Calculated properties

1. B1 calcium monoselenide: PET-MAD-S 1.6 (machine-learned potential) enthalpy of formation -2.33 eV atom⁻¹ [observed: formation enthalpy -1.908 eV/atom (B1, 298.15 K)]